## Cu2AgI4 in P-42m, tetragonal, neutral copper-site vacancy, 28-atom supercell, elemental reference states
r2SCAN results
formation enthalpy: 0.94 eV